clean (0001) facet of Ru, reaction RuO4 → RuO3* + O* at a full inhibitor layer of trimethoxy(propyl)silane (bound by Si(nPr)(OMe)3 → SiC6H15O3* + ½ H2; 1.9 per nm²), less one molecule per cell,, surface cell area 1.57 nm² | r2SCAN+rVV10 (remark: not checked against measurements; an unconfirmed saddle) | transition-state energy relative to the separated reactants: -5.77 eV | transition-state energy difference between the inhibited and uninhibited surfaces (inhibited − uninhibited, each at its best site): -0.50 eV